Formula & Case & Functional & Remark & Result \\
\hline
amorphous Al$_{2}$O$_{3}$ with 7.2 OH/nm² & band of the Al-O stretch of O bonded to two Al and Hf (one mode per cell) at the reacting site after the step O-H* + HfCl4 → O-HfCl3* + HCl, supercell cross-section 1.1 nm² & rev-vdW-DF2 & one small patch, and a learned potential made the glass; other bonds also changed, which the equation doesn't show; the product may have lower forms & average length of the stretching bonds 1.848 angstrom \\
otherwise H-terminated Si(110) & band of the Si-H stretch of SiH bonded to three Si (2 modes per cell) beside the reacting site before the step PH3(g) → PH2* + H* (at two bonded surface atoms (bare Ge and bare Ge)), supercell cross-section 1.3 nm² & r2SCAN+rVV10 & - & average length of the stretching bonds 1.496 angstrom; Cartesian force constant of the bonded pair projected onto the bond axis 15.7 eV/Å² \\
OH-covered monoclinic HfO$_{2}$(-111) (2.3 terminal OH nm⁻², 2.3 bridging OH nm⁻²) & band of the O-H stretch of hydrogen-bonded OH bonded to two Hf (the lower in wavenumber of 2 such; one mode per cell) at the reacting site after the step O-H* + Si(nPr)Cl3 → O-Si(nPr)Cl2* + HCl, supercell cross-section 1.3 nm² & PBEsol & the product may have lower forms & average length of the stretching bonds 1.022 angstrom \\
α-cristobalite SiO2(101) with 4.9 single silanols per nm² & band of the Si-O stretch of O bonded to Si and Zr (one mode per cell) at the reacting site after the step O-SiMe3* + ZrCp(NMe2)3 → O-Zr(C5H5)(NMe2)2* + SiMe3(NMe2) (earlier: SiMe3(NMe2) binds at O-H and loses NMe2 as HNMe2), 1.6 nm² cell & r2SCAN+rVV10 & the product may have lower forms & average length of the stretching bonds 1.597 angstrom; Cartesian force constant of the bonded pair projected onto the bond axis 27.8 eV/Å²; weight of the assigned motion in the band 67 % \\